First-principles data

Calculations on Zr2Ti2Zn2GaSi (C222) with AM05 (remark: doubtful: it includes the strain energy of another functional's geometry) yield a mixing energy relative to ZrTiZnGa and ZrTiZnSi in the I-4m2 structure of -3.889 meV atom⁻¹.